First-principles data

We ran r²SCAN+rVV10 on the reaction OH* + BuSH → SBu* + H2O (BuSH = butanethiol) on Cu2O(100) with 5.6 bridging OH per nm² (a model of copper's native oxide) (1.43 nm² cell) and found that its newly formed Cu-S bond length in the product is 2.14 Å.